With r2SCAN meta-GGA, we obtain for an O atom (bonded to 4 Zn; to 5 Zn without the defect; 3.05 Å from the defect) at interstitial H (charge -1; as a hydroxyl; nearest metals Zn at 2.4 Å, Zn at 2.6 Å, Zn at 2.7 Å, Zn at 2.7 Å and Zn at 2.7 Å) in amorphous Ga-Zn oxide (Ga:Zn = 1:5) (remark: such values missed their lab check; a learned potential made the glass; metals trap two of the electrons, and in HSE06 such forms are almost never as stable as charge +1; includes a lasting rearrangement of the glass) a ¹⁷O NMR quadrupolar coupling parameter C_Q of 2.73 MHz and a quadrupolar asymmetry parameter ηQ of 0.82.
With HSE06 on r2SCAN geometries, we obtain for an O atom (bonded to 4 In; 3.99 Å from the defect) at interstitial H (charge -1; as H on metal; nearest metals In at 2.0 Å, In at 2.0 Å, Ga at 3.0 Å, Ga at 3.2 Å and In at 3.5 Å) in amorphous In-Ga oxide (In:Ga = 2:1) (remark: such values missed their lab check; a learned potential made the glass; usually not the lowest form at this charge; includes a lasting rearrangement of the glass) a ¹⁷O NMR quadrupolar coupling parameter C_Q of 2.67 MHz.
Calculations on an O atom (bonded to 1 In, 1 Ga and 1 Zn; 2.84 Å from the defect) at an O vacancy holding one H (charge -1; as H on metal; the missing O was bonded to 2 Ga and 1 Zn; nearest metals Ga at 1.5 Å, Ga at 1.7 Å, Zn at 2.3 Å, Ga at 3.2 Å and Ga at 3.3 Å) in amorphous In-Ga-Zn-O (In:Ga:Zn = 1:3:2) with LAK on r2SCAN geometries (remark: such values missed their lab check; a learned potential made the glass; metals trap two of the electrons, and in HSE06 such forms are almost never as stable as charge +1) yield a ¹⁷O NMR quadrupolar coupling parameter C_Q of 4.97 MHz.
Calculations on an O atom (bonded to 2 Ga and 1 Zn at 1.84 to 1.97 Å) in amorphous In-Ga-Zn-O (In:Ga:Zn = 1:4:1) (non-defective cell, melt-quench realization 8) with LAK on r2SCAN geometries (remark: such values missed their lab check; a learned potential made the glass; the sign means little, as η is near 1) yield a ¹⁷O NMR quadrupolar coupling parameter C_Q of -4.61 MHz.
Calculations on an O atom (bonded to 2 In and 2 Ga at 2.03 to 2.25 Å) in amorphous In-Ga-Zn-O (In:Ga:Zn = 2:1:3) (non-defective cell, melt-quench realization 4) with r2SCAN with semicore states (remark: such values missed their lab check; a learned potential made the glass) yield a ¹⁷O NMR quadrupolar coupling parameter C_Q of 3.34 MHz.
With LAK on r2SCAN geometries, we obtain for an O atom (bonded to 4 Zn; 3.64 Å from the defect) at an O vacancy holding one H (charge -1; as H on metal; the missing O was bonded to 1 In, 1 Ga and 2 Zn; nearest metals In at 1.6 Å, Ga at 1.6 Å, Zn at 2.5 Å, Ga at 2.9 Å and Zn at 2.9 Å) in amorphous In-Ga-Zn-O (In:Ga:Zn = 1:1:2) (remark: such values missed their lab check; a learned potential made the glass; metals trap two of the electrons, and in HSE06 such forms are almost never as stable as charge +1) a ¹⁷O NMR quadrupolar coupling parameter C_Q of 2.96 MHz.
With LAK on r2SCAN geometries, we obtain for an O atom (bonded to 2 In and 1 Zn at 1.88 to 2.13 Å) in amorphous In-Ga-Zn-O (In:Ga:Zn = 3:1:1) (non-defective cell, melt-quench realization 8) (remark: such values missed their lab check; a learned potential made the glass) a ¹⁷O NMR quadrupolar coupling parameter C_Q of 4.06 MHz.
Calculations on an O atom (bonded to 1 In and 2 Ga; 2.71 Å from the defect) at an O vacancy with one H 4.3 Å away (charge -1; as H on metal; the missing O was bonded to 1 In and 2 Ga; the metals nearest to the vacant site are Ga at 1.6 Å, Ga at 1.7 Å, In at 1.8 Å, Ga at 2.7 Å and Ga at 4.2 Å) in amorphous In-Ga oxide (In:Ga = 1:1) with LAK on r2SCAN geometries (remark: such values missed their lab check; a learned potential made the glass; metals trap two of the electrons, and in HSE06 such forms are almost never as stable as charge +1) yield a ¹⁷O NMR quadrupolar coupling parameter C_Q of 5.79 MHz.